{"compound": "hexagonal Co", "space_group": "P63/mmc", "system": "cleavage fracture along a (0001) sheet of O_i defects, 4.78 O atoms/nm² (1 per 4 primitive surface cells), charge-neutral supercell, cleaved between atomic layers 1.98 Å apart", "method": "r2SCAN+rVV10 on rescaled PBEsol geometries", "remark": "not checked against measurements", "change in the rigid work of separation per O atom (from the pure crystal's) [eV]": -2.20, "peak traction (in rigid separation, estimated at PBEsol's peak opening) [GPa]": 26.3, "relative change in the peak traction (from the pure crystal's, estimated at PBEsol's peak opening) [%]": -28.7}